Calculated properties

| Compound | Space group | System | Theory | IP [eV] |
|---|---|---|---|---|
| ordered Ge$_{0.5}$Si$_{0.5}$O$_{2}$(010) slab | P2$_{1}$/c, #14 | film thickness 4.4 Å | HSE06@PBE | 10.0 |